Simulation summary

With r2SCAN+rVV10, we obtain for an inhibitor layer of butylamine (bound by BuNH2 → C4H10N* + ½ H2) on bare TiN(100) (1.78 nm² cell, 0.6 molecules per nm²) a ⟨d(N–Ti)⟩ for bonds to the surface of 1.94 angstrom, a mean Bader charge of the largest adsorbed fragment of a molecule of -0.56 e and a μ_cell(inhibited) − μ_cell(uninhibited), positive for the positive end outward of 0.02 e Å.